First-principles data

| Crystal | Space group | Theory | Density of states within about 0.4 eV of the Fermi level [states/eV per atom] |
|---|---|---|---|
| CaLaAuCu | F-43m, cubic | vdW-DF3-opt1 | 0.659 |
| CaPdCd | Pnma, orthorhombic | optB88-vdW | 0.414 |